## Hg2SiTe4 [I-42m]
DFT-PBEsol results
lattice constant a: 6.406 Å
lattice constant c: 11.31 Å
density: 6.727 g/cm³
mean distance to the nearest neighbour: 2.614 Å

## Fe7Ni3 [C2/m], +2% uniaxial strain along [001], other dimensions held
PBEsol+DMFT results
largest lasting moment of a d shell in the paramagnet: 1.721 μB
largest instantaneous moment of a d shell: 2.341 μB
mass enhancement of the quasiparticles: 3.719

## TiMoTaC3 [C2]
hybrid DFT (HSE06) results
density of states within about 0.4 eV of the Fermi level: 0.293 states/eV per atom

## Rh2O3(II)-type Al2O3
PBE0 results
computed band gap: 8.30 eV
experiment: Al2O3 (α, R-3c): band gap = 8.8 eV (direct)

## CdCu2SiSe4 [I-42m]
DFT (r2SCAN) results
computed smallest direct gap: 0.748 eV

## GeIBr2 [C2/m], at 2 GPa
rev-vdW-DF2 results
volume: 32.4 Å³/atom

## Pb3GeSe4 [R-3m]
GFN1-xTB (tight binding) results
elastic constant C44: 96.69 GPa
Poisson's ratio (Hill average): 0.299
longitudinal speed of sound in a polycrystal: 4.258 km/s
transverse speed of sound in a polycrystal: 2.279 km/s
elastic Debye temperature: 261.9 K

## Ga2PdRh2MnTi2 [P-4m2]
PET-OMat-S (machine-learned potential) results
lowest optical phonon at the zone centre (negative if imaginary): 127.8 cm⁻¹